DFT results

formula & case & theory & remark & result \\
\hline
wurtzite GaN with O replacing N at the 180° domain wall on (213̄0) & IDB* wall with one kink per 2.5 unit cells, moving by kink propagation, q = +1, wall area per defect 87 Å² & LDA on r2SCAN+rVV10 geometries & not checked against measurements; uncorrected for its images' field, which can attract the wall & binding energy between defect and domain wall, Eb > 0 for attraction 0.197 eV; absolute energy difference between the two domains 0.000 eV \\
Gd substituting for Hf at the 180° domain wall on (010) in ferroelectric orthorhombic (Pca2_1) Hf₀.₅Zr₀.₅O₂ & tetragonal distortion pattern retained, polar layers in registry, alternating (001) cation planes, q = -1, defect at fractional coordinates (0, 0, 0) of the nonpolar parent, 53 Å² of wall per defect & r2SCAN+rVV10 & not checked against measurements; the wall is held partway through a step, so it depends on the defects' spacing; uncorrected for its images' field, which can attract the wall & binding energy between defect and domain wall, Eb > 0 for attraction 0.146 eV \\
O vacancy at the 180° domain boundary on the (010) plane in polar Pca2₁ HfO₂ & with the tetragonal pattern kept and the polar layers in register, at -1% biaxial strain across the polar axis, charge +2, defect at (0.25, 0.25, 0.25) of the non-polar parent's cell, 4-fold O site, one defect per 53 Å² of wall & r2SCAN on r2SCAN+rVV10 geometries & not checked against measurements; the wall slides freely from some places; the wall is held partway through a step, so it depends on the defects' spacing; uncorrected for its images' field, which can attract the wall & binding energy between defect and domain wall, Eb > 0 for attraction 0.810 eV \\
Zr substituting for Hf at the 180° domain wall on (110) in ferroelectric orthorhombic (Pca2_1) Hf₀.₅Zr₀.₅O₂ & with the tetragonal pattern reversed and the polar layers in register, cations ordered in planes that alternate along c, charge 0, defect at (0.5, 0.5, 0) of the non-polar parent's cell, one defect per 74 Å² of wall & r2SCAN+rVV10 & not checked against measurements & binding energy between defect and domain wall, Eb > 0 for attraction 0.027 eV; absolute energy difference between the two domains 0.000 eV \\
wurtzite AlN with O replacing N at the 180° domain wall on (213̄0) & IDB* wall with one kink per 2.5 unit cells, moving by kink propagation, q = +1, wall area per defect 82 Å² & r2SCAN+rVV10 & not checked against measurements; uncorrected for its images' field, which can attract the wall & binding energy between defect and domain wall, Eb > 0 for attraction 0.141 eV; absolute energy difference between the two domains 0.000 eV \\
substitutional Fe on the Li site at the 180° (112̄0) domain wall of LiNbO₃ (R3c) & Y-type wall, q = +2, defect at (0.25, 0.25, 0.25) in the rhombohedral cell of the paraelectric parent, 82 Å² of wall per defect & HSE06 on r2SCAN+rVV10 geometries & not checked against measurements; uncorrected for its images' field, which can attract the wall & binding energy between defect and domain wall, Eb > 0 for attraction 0.041 eV; absolute energy difference between the two domains 0.000 eV \\
Sc in place of Al paired with a vacancy of N at the 180° domain wall on (21-30) in wurtzite AlN & an IDB* with a kink every 2½ cells, whose step moves those kinks, charge +1, defect at (0.333, 0.667, 0) and (0.667, 0.333, 0) of the non-polar parent's cell, one defect per 82 Å² of wall & LDA on r2SCAN+rVV10 geometries & not checked against measurements; uncorrected for its images' field, which can attract the wall & binding energy between defect and domain wall, Eb > 0 for attraction 0.380 eV; absolute energy difference between the two domains 0.000 eV \\
wz-AlN with V_N at the 180° DW on (213̄0) & IDB* wall with one kink per 2.5 unit cells, moving by kink propagation, q = +1, wall area per defect 123 Å² & LDA on r2SCAN+rVV10 geometries & not checked against measurements; uncorrected for its images' field, which can attract the wall & binding energy between defect and domain wall, Eb > 0 for attraction 0.222 eV; absolute energy difference between the two domains 0.000 eV \\
Ca on the Pb site at the 180° ferroelectric domain wall on the (100) plane in tetragonal PbTiO₃ & coherently strained on SrTiO₃, defect in the 0 charge state at (0, 0, 0) of the non-polar reference cell, areal defect density on the wall 1/65 Å⁻² & PBEsol on r2SCAN+rVV10 geometries & not checked against measurements & binding energy between defect and domain wall, Eb > 0 for attraction -0.002 eV; absolute energy difference between the two domains 0.001 eV \\
substitutional Ta on the Nb site at the 180° (112̄0) domain wall of LiNbO₃ (R3c) & Y-type wall, q = 0, defect at (0, 0, 0) in the rhombohedral cell of the paraelectric parent, 82 Å² of wall per defect & HSE06 on r2SCAN+rVV10 geometries & not checked against measurements & binding energy between defect and domain wall, Eb > 0 for attraction 0.046 eV; absolute energy difference between the two domains 0.000 eV \\
La_Hf–V_O pair at the 180° (100) DW in polar o-phase HfO₂ (Pca2_1) & tetragonal mode preserved across the wall, polar layers in registry, q = +1, defect pair at (0.5, 0, 0.5) and (0.25, -0.25, 0.25) in the nonpolar parent cell, 3-fold coordinated O site, one pair per 51 Å² of wall & LDA on r2SCAN+rVV10 geometries & not checked against measurements; the defect changes its form as the wall passes; a layer can be half reversed, so the wall's places are only nominal; the wall slides freely from some places; the fixed cell favours places midway through a step; uncorrected for its images' field, which can attract the wall & binding energy between defect and domain wall, Eb > 0 for attraction 0.340 eV \\
Al in place of Hf paired with a vacancy of O at the 180° domain wall on (100) in polar orthorhombic (Pca21) Hf0.5Zr0.5O2 & with the tetragonal pattern kept and the polar layers in register, cations ordered in planes that alternate along c, charge +1, defect at (0, 0, 0) and (0.25, -0.25, -0.25) of the non-polar parent's cell, 3-fold O site, one defect per 51 Å² of wall & PBEsol on r2SCAN+rVV10 geometries & not checked against measurements; the wall slides freely from some places; the fixed cell favours places midway through a step; the wall is held partway through a step, so it depends on the defects' spacing; uncorrected for its images' field, which can attract the wall & binding energy between defect and domain wall, Eb > 0 for attraction 0.401 eV \\
O vacancy at the 180° domain boundary on the (100) plane in polar Pca2₁ ZrO₂ & tetragonal mode in phase across the wall, in-register polar layers, 0 charge state, defect position (0.25, 0.75, 0.25) in nonpolar parent cell units, O site of coordination number 3, one defect every 51 Å² of wall & PBEsol on r2SCAN+rVV10 geometries & not checked against measurements; the wall slides freely from some places; the fixed cell favours places midway through a step & binding energy between defect and domain wall, Eb > 0 for attraction 0.117 eV \\
F substituting for O at the 180° domain wall on (100) in ferroelectric orthorhombic (Pca2_1) HfO₂ & with the tetragonal pattern reversed and the polar layers in register, charge +1, defect at (0.25, 0.75, 0.25) of the non-polar parent's cell, 3-fold O site, one defect per 51 Å² of wall & r2SCAN on r2SCAN+rVV10 geometries & not checked against measurements; the wall slides freely from some places; uncorrected for its images' field, which can attract the wall & binding energy between defect and domain wall, Eb > 0 for attraction 0.308 eV \\
Ti in place of Hf at the 180° domain wall on (100) in polar orthorhombic (Pca21) HfO2 & with the tetragonal pattern kept and the polar layers in register, charge 0, defect at (0, 0, 0) of the non-polar parent's cell, one defect per 51 Å² of wall & r2SCAN+rVV10 & not checked against measurements; the fixed cell favours places midway through a step & binding energy between defect and domain wall, Eb > 0 for attraction 0.123 eV \\
wurtzite ZnO with a proton bonded to O at its 180° (213̄0) domain wall & IDB* wall with one kink per 2.5 unit cells, moving by kink propagation, q = +1, wall area per defect 89 Å² & r2SCAN+rVV10 & not checked against measurements; the defect partly reverses its neighbours; uncorrected for its images' field, which can attract the wall & binding energy between defect and domain wall, Eb > 0 for attraction 0.401 eV; absolute energy difference between the two domains 0.000 eV \\
Hf in place of Ti at the 180° domain wall on (100) in tetragonal PbTiO3 & with a and b clamped to SrTiO3, charge 0, defect at (0.5, 0.5, 0.5) of the non-polar parent's cell, one defect per 65 Å² of wall & LDA on r2SCAN+rVV10 geometries & not checked against measurements & binding energy between defect and domain wall, Eb > 0 for attraction 0.083 eV; absolute energy difference between the two domains 0.002 eV \\
Mg in place of Ti paired with a vacancy of O at the 180° domain wall on (100) in tetragonal BaTiO3 & with a and b clamped to SrTiO3, charge 0, defect at (0.5, 0.5, 0.5) and (0.5, 0.5, 0) of the non-polar parent's cell, one defect per 65 Å² of wall & LDA on r2SCAN+rVV10 geometries & not checked against measurements; the defect partly reverses its neighbours & binding energy between defect and domain wall, Eb > 0 for attraction 0.029 eV; absolute energy difference between the two domains 0.038 eV \\
Zn in place of Al at the 180° domain wall on (11-20) in wurtzite AlN & the armchair inversion boundary, charge -1, one defect per 107 Å² of wall & LDA on r2SCAN+rVV10 geometries & not checked against measurements; uncorrected for its images' field, which can attract the wall & binding energy between defect and domain wall, Eb > 0 for attraction 0.012 eV; absolute energy difference between the two domains 0.000 eV \\
N substituting for O at the 180° domain wall on (110) in ferroelectric orthorhombic (Pca2_1) Hf₀.₅Zr₀.₅O₂ & with the tetragonal pattern reversed and the polar layers in register, cations ordered in planes that alternate along c, charge -1, defect at (0.25, 0.25, 0.25) of the non-polar parent's cell, 4-fold O site, one defect per 74 Å² of wall & r2SCAN on r2SCAN+rVV10 geometries & not checked against measurements; uncorrected for its images' field, which can attract the wall & binding energy between defect and domain wall, Eb > 0 for attraction -0.012 eV; absolute energy difference between the two domains 0.021 eV \\
wurtzite AlN with B replacing Al at the 180° domain wall on (213̄0) & IDB*, 1 kink/2½ cells, kinks shift with the DW step, ε_biaxial = +4% ⊥ polar axis, q = 0, 1 defect/83 Å² of DW & r2SCAN+rVV10 & not checked against measurements & binding energy between defect and domain wall, Eb > 0 for attraction 0.208 eV; absolute energy difference between the two domains 0.000 eV \\
scandium replacing aluminum paired with oxygen replacing nitrogen at the 180-degree domain wall on (213̄0) in wurtzite AlN & kinked IDB*, kink spacing 2½ cells, migrating by kink motion, charge state +1, defect at fractional coordinates (0.333, 0.667, 0) and (0.333, 0.667, 0.5) of the nonpolar parent cell, one defect per 82 Å² of wall & HSE06 on r2SCAN+rVV10 geometries & not checked against measurements; uncorrected for its images' field, which can attract the wall & binding energy between defect and domain wall, Eb > 0 for attraction 0.157 eV; absolute energy difference between the two domains 0.289 eV \\
a vacancy of Zn at the 180° domain wall on (21-30) in wurtzite ZnO & an IDB* with a kink every 2½ cells, whose step moves those kinks, charge -2, one defect per 89 Å² of wall & r2SCAN+rVV10 & not checked against measurements; uncorrected for its images' field, which can attract the wall & binding energy between defect and domain wall, Eb > 0 for attraction 0.369 eV; absolute energy difference between the two domains 0.000 eV \\
wurtzite AlN with Hf replacing Al at the 180° domain wall on (213̄0) & IDB*, 1 kink/2½ cells, kinks shift with the DW step, ε_biaxial = +2% ⊥ polar axis, q = +1, 1 defect/82 Å² of DW & HSE06 on r2SCAN+rVV10 geometries & not checked against measurements; uncorrected for its images' field, which can attract the wall & binding energy between defect and domain wall, Eb > 0 for attraction 0.106 eV; absolute energy difference between the two domains 0.000 eV \\